Relaxed structures from a DFT study of these cases:
- C on O's site with added H near the interface of amorphous HfO2 on amorphous InGa3Zn2O8
- C on O's site near the interface of amorphous HfO2 on amorphous InGa3Zn2O8

They can include metastable forms and reference structures, such as a clean host or a free molecule. Learned potentials proposed many of the starting structures, and made any amorphous part.

A periodic cell (CGa30HHf40In10O159Zn20, charge +1), relaxed in r2SCAN:
261
Lattice="11 0 0 0 11 0 0 0 25.96" pbc="T T T"
O 6.28 8.408 0.019
Ga 0.874 4.861 0.225
O 0.629 1.338 0.352
Ga 1.85 9.378 0.549
O 4.293 10.993 0.659
O 4.53 5.758 0.774
O 0.532 8.11 0.85
Zn 4.794 1.899 0.96
O 10.291 5.859 0.972
O 3.461 8.463 0.974
In 9.76 2.43 1.072
O 7.749 9.957 1.3
Zn 7.299 0.841 1.675
O 1.843 5.576 1.719
O 7.217 5.886 1.708
Zn 7.143 7.995 1.757
In 9.862 9.827 1.781
O 1.095 10.412 1.923
Ga 1.433 1.327 2.086
O 3.183 2.042 2.14
O 6.246 2.638 2.143
Zn 5.699 4.589 2.056
Ga 4.51 9.792 2.103
O 0.618 3.082 2.314
Ga 0.54 6.853 2.305
O 9.12 7.841 2.341
O 9.409 0.828 2.467
Ga 8.932 5.613 2.498
O 8.975 3.728 2.575
In 3.484 6.777 2.576
Zn 2.613 3.844 2.656
O 5.817 0.054 2.939
O 5.257 8.086 2.898
O 1.719 7.967 3.243
O 4.205 4.846 3.376
O 3.394 10.254 3.511
Zn 7.598 2.84 3.602
O 10.629 5.834 3.585
Zn 4.148 1.098 3.686
Ga 1.562 9.797 3.733
Ga 0.109 4.049 3.843
O 1.208 0.833 4.043
O 10.534 9.618 4.083
O 8.193 6.084 4.254
Ga 6.805 10.663 4.419
In 10.119 0.787 4.507
In 9.232 7.906 4.469
O 1.818 3.996 4.637
O 7.291 8.92 4.641
Ga 5.727 7.893 4.676
O 8.043 0.997 4.875
O 3.185 6.658 4.904
O 10.207 2.95 5.014
O 3.817 2.268 5.127
O 6.76 3.514 5.149
Ga 3.39 4.844 5.155
Ga 7.281 5.186 5.525
O 5.871 6.355 5.619
O 5.886 0.231 5.9
In 2.001 1.573 5.914
O 1.962 9.549 5.883
Ga 2.851 7.885 6.145
Zn 5.19 2.977 6.191
O 4.669 8.562 6.18
O 10.644 0.262 6.515
O 9.805 7.852 6.451
Zn 0.016 9.33 6.606
Ga 7.475 1.15 6.7
Ga 10.37 3.378 6.785
C 2.644 10.621 6.789
O 4.063 4.519 6.865
Ga 4.61 10.337 6.876
O 10.485 5.131 7.274
O 7.892 5.199 7.288
Zn 5.66 7.147 7.347
O 0.99 2.699 7.441
O 9.022 2.287 7.544
O 6.288 2.268 7.605
Ga 9.102 6.605 7.629
O 1.986 7.434 7.701
O 8.164 10.745 7.791
Ga 9.85 0.401 8.192
Zn 0.907 5.846 8.226
O 7.368 7.631 8.194
H 2.998 2.751 8.369
O 5.591 10.299 8.472
O 0.207 9.779 8.624
Ga 2.069 10.319 8.649
In 7.641 3.582 8.682
Ga 4.159 4.766 8.754
Ga 7.311 9.398 8.813
O 4.506 6.729 8.85
O 3.703 2.9 9.017
Zn 5.649 1.25 9.136
Zn 0.648 2.23 9.243
O 10.146 6.866 9.222
Ga 2.773 7.428 9.451
O 5.92 4.62 9.551
O 2.358 5.476 9.563
O 3.261 9.221 9.639
O 1.841 0.722 9.827
O 10.024 1.049 9.956
Ga 10.624 8.661 10.009
O 7.225 1.957 10.089
O 8.863 9.374 10.097
In 6.28 6.643 10.168
O 8.797 4.141 10.429
O 6.344 8.865 10.448
O 1.232 7.766 10.598
Ga 4.726 9.872 10.638
O 4.723 0.713 10.685
Ga 9.506 5.832 10.695
O 1.099 3.102 10.835
Ga 8.435 0.902 11.007
In 3.172 2.017 11.013
O 8.107 6.873 11.147
Ga 1.809 4.839 11.343
Zn 0.834 0.246 11.417
Zn 7.221 3.412 11.565
O 3.488 4.001 11.615
O 10.936 5.256 11.693
Ga 7.889 8.818 11.661
O 5.03 6.655 11.845
O 0.008 9.532 11.873
In 10.283 3.087 12.161
O 7.77 10.677 12.221
O 4.532 9.389 12.382
O 8.36 2.082 12.502
Ga 4.695 5.015 12.487
Ga 1.068 7.976 12.488
O 2.571 0.789 12.669
O 2.061 6.255 12.793
O 10.909 1.198 12.859
O 6.18 4.064 12.956
Zn 5.655 8.025 13.174
O 1.201 3.592 13.438
O 10.543 7.34 13.41
O 7.556 8.23 13.357
Zn 10.223 10.351 13.464
Zn 3.393 10.184 13.579
O 9.631 4.216 13.828
Hf 0.232 5.466 13.893
O 2.08 8.573 14.015
Hf 7.397 0.799 14.094
Hf 1.593 1.805 14.152
O 4.258 5.221 14.329
Zn 8.883 7.432 14.519
O 5.724 2 14.732
Hf 3.157 6.908 14.695
O 8.838 10.63 14.796
Hf 5.673 3.993 15.049
O 4.896 7.92 14.956
O 0.449 10.714 15.017
O 6.073 10.59 15.241
O 8.474 2.12 15.327
O 1.651 5.657 15.365
O 3.175 10.662 15.423
O 3.074 2.44 15.453
O 7.273 5.042 15.59
O 10.056 5.928 15.633
O 0.459 2.078 15.808
Hf 9.077 4.085 15.824
Hf 9.918 0.816 16.114
Hf 4.602 0.927 16.126
Hf 1.523 9.438 16.145
O 7.941 7.852 16.155
Hf 6.155 8.847 16.401
O 2.69 7.681 16.579
O 10.971 8.092 16.706
O 5.363 3.963 17.036
O 10.943 4.078 17.032
Hf 1.838 2.977 17.145
Hf 0.657 6.184 17.075
O 10.103 10.365 17.512
O 5.97 1.221 17.603
O 5.464 7.207 17.562
O 8.416 4.271 17.736
Hf 9.113 8.479 17.746
Hf 6.827 5.632 17.801
O 4.882 9.765 17.805
O 9.517 1.822 17.883
O 3.496 1.851 17.868
O 7.459 9.678 17.894
O 2.13 10.107 17.863
O 2.165 4.818 18.006
Hf 3.668 8.097 18.416
O 1.053 1.806 18.589
O 8.221 6.839 18.692
Hf 5.274 2.841 18.796
Hf 10.061 3.638 18.899
O 10.742 5.754 18.898
O 1.65 7.519 18.979
Hf 6.418 10.957 19.208
Hf 10.077 0.416 19.257
Hf 2.678 0.493 19.311
O 6.074 4.768 19.422
O 10.126 8.424 19.545
O 3.831 6.46 19.661
O 6.918 2.099 19.796
Hf 1.784 5.627 19.916
O 4.635 0.933 19.974
O 3.277 9.427 20.069
O 8.359 10.807 20.106
O 0.784 10.779 20.17
O 0.73 3.911 20.327
O 8.87 4.521 20.281
O 4.185 3.442 20.43
O 9.866 2.078 20.461
Hf 9.459 6.499 20.451
Hf 0.957 8.765 20.51
O 6.137 9.744 20.905
O 2.375 1.592 21.131
Hf 4.743 5.332 21.167
Hf 7.61 3.263 21.283
O 0.408 6.786 21.27
O 8.054 7.688 21.323
Hf 0.573 2.291 21.515
O 2.664 5.594 21.743
Hf 8.097 9.632 21.796
Hf 4.377 9.046 21.863
O 10.269 9.474 21.92
Hf 4.215 2.015 21.998
O 6.641 4.911 21.983
O 5.293 7.182 22.012
O 2.294 8.438 22.134
O 6.23 2.147 22.509
O 9.136 5.737 22.502
O 4.25 10.966 22.521
O 8.711 2.808 22.93
O 4.243 3.978 22.903
Hf 7.23 6.688 22.955
O 0.5 3.482 23.116
Hf 1.644 6.766 23.076
O 0.443 0.944 23.227
O 7.156 8.733 23.466
O 8.674 10.76 23.481
Hf 10.673 10.16 23.725
Hf 9.687 4.366 23.847
O 3.187 1.728 24.019
O 0.348 8.213 23.963
O 4.279 8.92 24.029
Hf 7.118 2.223 24.399
O 3.107 6.366 24.422
O 0.322 5.8 24.526
O 5.79 5.976 24.481
Hf 3.945 10.865 24.553
O 6.1 0.327 24.707
Hf 1.288 2.199 24.652
Hf 4.148 4.493 24.781
O 8.456 6.693 24.763
O 1.95 10.3 24.947
O 8.04 3.975 25.024
Hf 7.509 9.944 25.125
O 5.444 3.025 25.402
Hf 10.212 7.368 25.395
Hf 4.626 7.46 25.396
O 10.684 3.517 25.521
O 2.34 3.84 25.506
O 9.631 9.439 25.491
Zn 7.224 5.519 25.801
O 8.23 1.329 25.898

A periodic cell (CGa30HHf40In10O159Zn20, charge +2, net moment 1 μB), relaxed in r2SCAN:
261
Lattice="11 0 0 0 11 0 0 0 25.96" pbc="T T T"
Ga 0.888 4.864 0.25
O 0.609 1.305 0.354
Ga 1.876 9.336 0.513
O 4.295 0.004 0.653
O 0.725 7.936 0.674
O 4.538 5.764 0.791
O 3.508 8.469 0.946
Zn 4.79 1.901 0.975
O 10.247 5.829 0.979
In 9.729 2.415 1.067
O 7.759 9.819 1.35
Zn 7.272 0.761 1.674
O 7.293 5.965 1.708
Zn 7.057 7.965 1.736
In 9.879 9.881 1.68
O 1.802 5.555 1.771
O 1.056 10.351 1.897
Zn 5.695 4.632 2.038
Ga 1.425 1.315 2.07
O 6.21 2.694 2.127
Ga 4.517 9.789 2.078
O 3.188 2.022 2.185
O 0.629 3.066 2.321
Ga 0.412 6.923 2.297
O 9.606 7.924 2.429
O 9.427 0.782 2.484
Ga 8.96 5.507 2.524
In 3.425 6.811 2.527
O 8.947 3.645 2.623
Zn 2.661 3.865 2.567
O 5.829 0.066 2.933
O 5.254 8.088 2.878
O 1.68 7.972 3.194
O 4.204 4.884 3.374
O 3.385 10.198 3.49
Zn 7.505 2.797 3.603
O 10.639 5.76 3.61
Zn 4.068 1.031 3.738
Ga 1.551 9.78 3.705
Ga 0.199 4.042 3.844
O 1.24 0.834 4.008
O 8.189 6.105 4.224
O 10.685 9.631 4.398
Ga 6.871 10.67 4.39
In 10.145 0.765 4.525
In 9.302 7.89 4.501
O 7.348 8.915 4.542
Ga 5.758 7.919 4.645
O 1.932 3.949 4.671
O 8.078 1.047 4.852
O 3.144 6.742 4.871
O 10.466 2.89 5.091
O 6.679 3.538 5.132
Ga 3.454 4.974 5.135
O 3.786 1.926 5.371
Ga 7.26 5.2 5.5
O 5.843 6.369 5.58
In 1.776 1.976 5.77
O 5.973 0.219 5.873
O 2.049 9.622 5.98
Zn 5.124 2.972 6.204
Ga 2.909 7.913 6.18
O 4.718 8.596 6.152
O 9.778 7.904 6.492
Zn 0.008 9.412 6.515
O 10.783 0.418 6.565
Ga 7.502 1.194 6.7
O 4.046 4.545 6.828
Ga 10.318 3.44 6.854
Ga 4.685 10.386 6.854
C 2.711 10.51 6.873
O 10.459 5.205 7.237
O 7.866 5.228 7.258
Zn 5.677 7.157 7.328
O 8.965 2.357 7.521
O 0.979 2.825 7.536
O 6.266 2.272 7.591
Ga 9.073 6.64 7.641
O 1.976 7.461 7.679
O 8.221 10.751 7.724
Ga 9.892 0.376 8.207
Zn 0.864 5.904 8.237
O 7.365 7.654 8.189
H 2.894 2.821 8.366
O 5.647 10.33 8.442
O 0.181 9.806 8.602
In 7.571 3.623 8.692
Ga 4.114 4.813 8.737
Ga 2.019 10.387 8.709
O 4.482 6.778 8.814
Ga 7.329 9.431 8.794
O 3.643 2.953 8.969
Zn 5.668 1.261 9.135
O 10.134 6.899 9.232
Zn 0.577 2.258 9.311
Ga 2.759 7.476 9.428
O 5.862 4.669 9.5
O 2.33 5.524 9.546
O 3.265 9.27 9.59
O 1.794 0.762 9.881
O 9.992 1.103 9.928
Ga 10.603 8.7 10.01
O 7.197 2.007 10.109
In 6.282 6.667 10.14
O 8.842 9.441 10.086
O 8.696 4.228 10.411
O 6.32 8.884 10.426
O 4.687 0.722 10.634
O 1.236 7.834 10.58
Ga 4.715 9.89 10.637
Ga 9.484 5.863 10.716
O 1.092 3.137 10.882
Ga 8.413 0.929 10.971
In 3.191 2.091 10.963
O 8.101 6.944 11.137
Ga 1.797 4.902 11.333
Zn 0.946 0.263 11.562
O 3.471 4.063 11.585
Zn 7.307 3.467 11.668
O 10.925 5.286 11.683
Ga 7.848 8.866 11.651
O 5.1 6.615 11.848
O 10.99 9.576 11.856
O 7.683 10.728 12.181
In 10.382 3.027 12.278
O 4.47 9.36 12.36
O 8.462 2.071 12.485
Ga 4.748 4.976 12.484
Ga 1.059 8.024 12.48
O 2.656 0.891 12.643
O 2.027 6.311 12.77
O 0.033 1.17 13.037
O 6.067 3.841 13.016
Zn 5.642 8.015 13.149
O 10.532 7.395 13.404
O 7.535 8.284 13.355
O 1.178 3.636 13.507
Zn 10.188 10.344 13.472
Zn 3.392 10.222 13.565
O 9.544 4.285 13.754
Hf 0.177 5.497 13.872
O 2.081 8.624 14.008
Hf 7.383 0.835 14.066
Hf 1.823 1.893 14.222
O 4.201 5.238 14.271
Zn 8.909 7.544 14.499
Hf 3.114 6.906 14.647
O 8.757 10.654 14.781
O 5.721 1.885 14.873
O 4.873 7.886 14.92
O 0.216 10.451 15.12
Hf 5.345 3.836 15.154
O 6.073 10.491 15.171
O 8.535 2.136 15.286
O 1.601 5.698 15.321
O 2.954 10.97 15.285
O 3.203 2.785 15.469
O 7.046 4.933 15.595
O 9.998 5.923 15.612
Hf 8.894 4.142 15.726
O 0.679 1.85 15.869
Hf 9.927 0.8 16.091
O 7.974 7.852 16.148
Hf 1.49 9.399 16.147
Hf 4.681 0.637 16.243
Hf 6.149 8.762 16.323
O 2.66 7.658 16.556
O 10.941 8.077 16.776
O 10.945 4.01 16.949
Hf 0.596 6.149 17.031
Hf 1.869 2.971 17.187
O 5.275 3.974 17.151
O 4.677 9.79 17.385
O 5.448 7.214 17.572
O 9.931 10.376 17.556
O 6.018 1.17 17.681
O 8.402 4.286 17.687
Hf 6.767 5.584 17.811
Hf 9.046 8.478 17.793
O 3.495 1.775 17.866
O 9.548 1.83 17.869
O 2.076 10.125 17.855
O 2.136 4.832 17.986
O 7.304 9.595 17.986
Hf 3.645 8.085 18.372
O 1.046 1.806 18.669
O 8.173 6.809 18.702
Hf 5.272 2.798 18.837
Hf 10.056 3.633 18.833
O 10.727 5.738 18.862
O 1.663 7.541 19.005
Hf 10.157 0.46 19.248
Hf 6.546 0.016 19.329
Hf 2.692 0.466 19.328
O 6.077 4.736 19.464
O 3.832 6.432 19.631
O 10.093 8.377 19.57
O 6.965 2.097 19.843
Hf 1.788 5.637 19.891
O 4.675 0.93 20.003
O 3.457 9.434 19.986
O 8.447 10.811 20.144
O 8.843 4.489 20.213
O 0.824 10.729 20.172
O 0.723 3.935 20.316
O 4.162 3.423 20.43
Hf 9.442 6.444 20.421
O 9.865 2.093 20.485
Hf 0.891 8.728 20.516
O 6.213 9.771 20.977
O 2.377 1.578 21.144
Hf 4.745 5.316 21.144
Hf 7.666 3.261 21.32
O 0.395 6.749 21.271
O 8.084 7.657 21.342
Hf 0.587 2.341 21.508
O 2.672 5.575 21.721
Hf 4.408 9.031 21.832
Hf 8.161 9.601 21.821
O 10.302 9.473 21.928
Hf 4.22 1.999 21.999
O 6.633 4.879 22
O 5.319 7.167 22.005
O 2.326 8.411 22.063
O 9.125 5.627 22.443
O 6.238 2.132 22.534
O 4.239 10.947 22.513
O 4.235 3.96 22.894
Hf 7.254 6.636 22.934
O 8.704 2.799 23.005
Hf 1.665 6.746 23.044
O 0.487 3.489 23.142
O 0.457 0.949 23.227
O 7.252 8.676 23.502
O 8.713 10.742 23.509
Hf 10.721 10.161 23.728
Hf 9.665 4.382 23.915
O 0.348 8.188 23.902
O 3.188 1.719 24.03
O 4.282 8.902 24.008
Hf 7.118 2.172 24.412
O 3.13 6.332 24.397
O 0.358 5.772 24.526
O 5.816 5.933 24.498
Hf 3.946 10.85 24.535
O 6.108 0.274 24.694
Hf 1.284 2.201 24.653
O 8.54 6.501 24.705
Hf 4.155 4.457 24.764
O 1.943 10.285 24.925
Hf 7.524 9.911 25.123
O 8.075 3.864 25.167
O 5.444 2.988 25.388
Hf 10.257 7.338 25.356
Hf 4.634 7.433 25.353
O 2.36 3.822 25.546
O 9.669 9.398 25.503
O 10.71 3.505 25.556
Zn 7.246 5.466 25.809
O 8.209 1.208 25.949
O 6.288 8.384 25.928

A periodic cell (CGa30HHf40In10O159Zn20, charge +2, net moment 1 μB), relaxed in r2SCAN:
261
Lattice="11 0 0 0 11 0 0 0 25.96" pbc="T T T"
O 6.259 8.425 0.035
Ga 0.882 4.869 0.186
O 0.644 1.341 0.343
Ga 1.849 9.379 0.514
O 4.28 0.013 0.668
O 4.538 5.769 0.794
O 0.495 8.15 0.853
Zn 4.821 1.904 0.978
O 10.296 5.87 0.971
O 3.457 8.466 0.95
In 9.79 2.423 1.069
O 7.767 9.96 1.299
Zn 7.312 0.84 1.646
O 1.846 5.588 1.684
O 7.231 5.867 1.705
Zn 7.144 8.002 1.75
In 9.873 9.821 1.748
O 1.126 10.423 1.901
Zn 5.705 4.596 2.04
Ga 1.47 1.324 2.05
O 6.305 2.66 2.139
Ga 4.522 9.781 2.074
O 3.22 2.047 2.192
O 0.67 3.086 2.291
Ga 0.545 6.857 2.277
O 9.106 7.832 2.359
O 9.442 0.826 2.476
Ga 8.936 5.67 2.495
In 3.496 6.798 2.527
Zn 2.624 3.884 2.579
O 9.105 3.76 2.674
O 5.822 0.056 2.921
O 5.276 8.085 2.88
O 1.733 7.962 3.197
O 4.209 4.862 3.381
O 3.408 10.19 3.515
Zn 7.636 2.831 3.59
O 10.652 5.872 3.596
Zn 4.135 1.019 3.708
Ga 10.992 4.05 3.735
Ga 1.572 9.778 3.675
O 1.223 0.828 4.014
O 10.582 9.602 4.07
O 8.207 6.085 4.276
Ga 6.85 10.66 4.373
In 10.132 0.716 4.526
In 9.267 7.9 4.483
O 1.853 4.024 4.587
O 7.313 8.915 4.629
Ga 5.74 7.898 4.657
O 8.067 1.011 4.869
O 3.146 6.721 4.889
O 10.376 2.893 5.043
O 6.762 3.513 5.129
Ga 3.418 4.952 5.134
O 3.823 1.986 5.295
Ga 7.259 5.195 5.521
In 1.815 2.101 5.582
O 5.83 6.344 5.599
O 5.927 0.217 5.853
O 1.971 9.59 5.976
Zn 5.189 2.987 6.121
Ga 2.858 7.89 6.187
O 4.676 8.563 6.151
O 9.797 7.879 6.472
O 10.646 0.278 6.56
Ga 7.452 1.137 6.697
Zn 10.976 9.357 6.721
Ga 10.271 3.438 6.807
O 4.023 4.476 6.827
Ga 4.65 10.349 6.82
C 2.672 10.461 6.875
O 0.926 2.747 7.315
O 7.876 5.186 7.277
O 10.457 5.18 7.261
Zn 5.662 7.168 7.336
O 8.969 2.318 7.545
O 6.224 2.243 7.601
Ga 9.068 6.622 7.635
O 1.95 7.446 7.709
O 8.176 10.792 7.833
Ga 9.845 0.551 8.227
H 3.74 2.474 8.219
O 7.372 7.633 8.167
Zn 0.837 5.895 8.296
O 5.624 10.259 8.4
In 7.556 3.594 8.695
Ga 4.078 4.8 8.739
O 0.208 9.818 8.699
Ga 2.048 10.351 8.738
O 4.465 6.75 8.807
Ga 7.331 9.391 8.812
O 3.494 2.952 9.02
Zn 5.746 1.115 9.138
Zn 1.374 2.602 9.071
O 10.122 6.877 9.23
O 5.845 4.64 9.489
Ga 2.742 7.432 9.464
O 2.332 5.477 9.578
O 3.261 9.219 9.64
O 1.872 0.783 9.859
O 9.908 1.022 10.034
O 7.171 1.989 10.114
Ga 10.6 8.67 10.051
O 8.827 9.347 10.13
In 6.229 6.636 10.162
O 8.75 4.155 10.423
O 6.306 8.848 10.428
O 4.714 0.651 10.632
O 1.215 7.772 10.603
Ga 9.467 5.846 10.704
Ga 4.694 9.818 10.704
O 1.105 3.111 10.823
Ga 8.331 0.879 11.037
Zn 0.486 0.383 11.138
O 8.049 6.862 11.141
In 3.238 1.951 11.161
Ga 1.81 4.8 11.444
Zn 7.239 3.421 11.609
O 3.532 3.987 11.563
O 10.9 5.262 11.681
Ga 7.835 8.811 11.677
O 4.997 6.653 11.84
O 0.015 9.579 11.851
In 10.254 3.107 12.077
O 7.601 10.675 12.218
O 4.479 9.342 12.428
O 8.368 2.063 12.511
Ga 4.688 5.012 12.498
Ga 1.075 8.008 12.492
O 10.982 1.245 12.808
O 2.058 6.28 12.792
O 2.785 0.899 12.883
O 6.192 4.093 12.965
Zn 5.641 7.992 13.202
O 1.269 3.693 13.335
O 10.53 7.366 13.387
O 7.537 8.215 13.368
Zn 10.35 10.389 13.482
Zn 3.403 10.188 13.662
O 9.672 4.17 13.83
Hf 0.207 5.493 13.886
O 2.058 8.58 14.043
Hf 7.379 0.776 14.111
Hf 1.561 1.902 14.111
O 4.249 5.211 14.334
Zn 8.879 7.439 14.529
O 5.706 2.01 14.725
Hf 3.145 6.907 14.709
O 8.899 10.649 14.74
O 4.89 7.906 14.979
O 0.527 10.791 15.042
Hf 5.694 4.002 15.055
O 8.443 2.111 15.342
O 6.092 10.592 15.261
O 1.634 5.651 15.36
O 3.024 2.417 15.491
O 3.256 10.56 15.537
O 7.3 5.034 15.592
O 10.048 5.926 15.623
O 0.383 2.192 15.749
Hf 9.103 4.061 15.832
Hf 9.928 0.84 16.101
Hf 4.584 0.952 16.13
O 7.933 7.853 16.162
Hf 1.524 9.446 16.179
Hf 6.152 8.846 16.423
O 2.675 7.665 16.596
O 10.967 8.087 16.701
O 5.369 3.967 17.036
O 10.944 4.106 17.069
Hf 0.666 6.188 17.082
Hf 1.817 2.982 17.151
O 10.137 10.372 17.488
O 5.955 1.222 17.601
O 5.464 7.198 17.566
O 8.421 4.272 17.744
Hf 9.123 8.486 17.741
Hf 6.839 5.636 17.801
O 9.515 1.831 17.873
O 3.49 1.861 17.887
O 4.918 9.743 17.884
O 7.484 9.699 17.878
O 2.131 10.067 17.915
O 2.175 4.819 18.01
Hf 3.671 8.091 18.429
O 1.041 1.769 18.564
O 8.232 6.848 18.694
Hf 5.273 2.846 18.793
Hf 10.048 3.648 18.912
O 10.748 5.763 18.917
O 1.652 7.513 18.991
Hf 10.081 0.417 19.239
Hf 6.412 10.947 19.196
Hf 2.683 0.489 19.318
O 6.084 4.771 19.426
O 10.134 8.44 19.542
O 3.836 6.46 19.669
O 6.917 2.104 19.793
Hf 1.787 5.621 19.919
O 4.638 0.937 19.986
O 3.273 9.425 20.092
O 8.363 10.807 20.098
O 0.777 10.796 20.195
O 0.739 3.895 20.32
O 8.875 4.537 20.306
O 9.861 2.078 20.449
O 4.187 3.447 20.428
Hf 9.466 6.514 20.454
Hf 0.968 8.774 20.507
O 6.138 9.742 20.899
O 2.383 1.589 21.13
Hf 4.75 5.334 21.161
Hf 7.604 3.265 21.274
O 0.412 6.794 21.28
O 8.051 7.692 21.326
Hf 0.574 2.271 21.498
O 2.669 5.594 21.748
Hf 8.091 9.64 21.783
Hf 4.386 9.049 21.862
O 10.262 9.466 21.921
Hf 4.227 2.012 21.982
O 6.645 4.916 21.988
O 5.29 7.181 22.022
O 2.297 8.445 22.144
O 6.237 2.153 22.52
O 9.139 5.758 22.536
O 4.273 10.97 22.527
O 8.72 2.794 22.917
O 4.25 3.975 22.899
Hf 7.227 6.695 22.952
O 0.519 3.471 23.104
Hf 1.651 6.774 23.066
O 0.442 0.943 23.22
O 7.119 8.748 23.451
O 8.665 10.762 23.476
Hf 10.668 10.162 23.71
Hf 9.707 4.34 23.814
O 3.2 1.735 24.017
O 0.36 8.223 23.971
O 4.272 8.927 24.034
Hf 7.13 2.233 24.397
O 3.102 6.354 24.434
O 0.317 5.802 24.516
O 5.787 5.971 24.488
Hf 3.959 10.876 24.55
Hf 1.303 2.192 24.632
O 6.118 0.338 24.738
Hf 4.154 4.485 24.766
O 8.418 6.778 24.788
O 1.959 10.321 24.932
O 8.053 3.998 24.997
Hf 7.508 9.924 25.106
O 5.456 3.033 25.42
Hf 10.206 7.371 25.374
Hf 4.626 7.459 25.372
O 10.69 3.52 25.515
O 2.35 3.829 25.513
O 9.627 9.451 25.48
Zn 7.239 5.531 25.788
O 8.257 1.371 25.913
